Computed values

| Crystal | Space group | Functional | Remark | Mixing energy relative to BaZnSn and BaCdSn in the P63/mmc structure [meV/atom] |
|---|---|---|---|---|
| ordered BaZn0.25Cd0.75Sn | Imm2, no. 44 | HISS | doubtful: the cell and its end members may not have kept one structure | 5.170 |
| ordered BaZn0.75Cd0.25Sn | Imm2, no. 44 | DFT (PBEsol) | doubtful: the cell and its end members may not have kept one structure | 5.492 |